compound  symmetry  method  remark  ΔE_mix vs. P-3m1 Na2O and P-3m1 K2O [meV per atom]
ordered K0.25Na1.75O  P3m1  WC  doubtful: it includes the strain energy of another functional's geometry  -1.852
KNaO  P3m1  PBEsol  doubtful: the cell and its end members may not have kept one structure  -5.769